DFT results

In2CoNiSn2 (R3m, no. 160), +1.6% (11-20) biaxial strain, out-of-plane dimension fixed / PET-MAD-S 1.6 (machine-learned potential) / E(ε) − E(0): 6.336 meV atom⁻¹ / avg. in-plane stress (+ = tension): 3.173 GPa
LaScH2ClI3 (P3m1) / HSE06+D3 / computed direct band gap: 2.782 eV
Ta4CrFe3 (I4/mmm, no. 139), ordered, space group I4/mmm, 50% unlike pairs / DFT (PBEsol) / atomic volume: 14 Å3/atom
Ba2ZnAsBi (P21/m, no. 11), -1% (010) biaxial strain / hybrid DFT (HSE06) / computed band gap: 0.8 eV
VW4Si3 (I4/mcm) / OFR2 (remark: doubtful: it includes the strain energy of another functional's geometry) / ΔH_f: -0.3 eV atom⁻¹
BaGa4O7 (Pmn21, no. 31), +0.5% (001) biaxial strain / DFT (r2SCAN) / atomic volume: 14 Å3/atom
BaIn4O7 (Pmmn, no. 59) / hybrid DFT (HSE06) / computed band gap: 2.8 eV
NbW7 (P4/mmm, no. 123), at a pressure of 8 GPa / hybrid DFT (HSE06) / DOS within ~0.2 eV of E_F: 0.314 states/eV per atom